compound  case  theory  remark  0 K thermochemical limit for the reaction [eV]
gas-phase ion-pair formation e⁻ + Ga(allyl)Me2 → GaMe2⁺ + allyl⁻ + e⁻  -  r2SCAN-D4//ωB97X-D3(BJ)  not checked against measurements  7.97
gas-phase DI channel e⁻ + ZnCl$_2$(AsH$_3$) → 2e⁻ + ZnCl(AsH$_3$)⁺ + Cl  -  B2GP-PLYP-D3(BJ)//ωB97X-D3(BJ)  not checked against measurements  10.67
gas-phase DI channel e⁻ + C$_2$HF → 2e⁻ + C$_2$F⁺ + H  parent molecule: fluoroacetylene  B2GP-PLYP-D3(BJ)//ωB97X-D3(BJ)  this method's mean absolute error is over its lab check's limit  16.94
gas-phase DI channel e⁻ + BiBr$_3$ → 2e⁻ + BiBr$_2$⁺ + Br  -  PBE0-D3(BJ)//ωB97X-D3(BJ)  not checked against measurements  10.66
gas-phase dissociative ionization e⁻ + Me2S2 → CH3SSCH2 + H⁺ + 2 e⁻  parent molecule: dimethyl disulfide  CCSD(T)//ωB97X-D3(BJ)  not checked against measurements  17.65
gas-phase electron-impact dissociative ionization SiFClBr$_2$ + e⁻ → F⁺ + SiClBr$_2$ + 2e⁻  -  CCSD(T)//ωB97X-D3(BJ)  not checked against measurements  23.85
Cl⁻ production by DEA to gas-phase SbHCl$_2$ with SbHCl as the neutral fragment  -  CCSD(T)//ωB97X-D3(BJ)  not checked against measurements  -0.25
gas-phase dissociative electron attachment e⁻ + isoprene → CH2CHCCH2 + CH3⁻  parent molecule: 2-methyl-1,3-butadiene  PBE0-D3(BJ)//ωB97X-D3(BJ)  not checked against measurements  3.77